Calculated properties

Crystal, Space group, Case, Method, Surface energy γ [J m⁻²]
Nd3Fe3Sc2O12, Ia-3d, (100) surface, r²SCAN+U, 1.39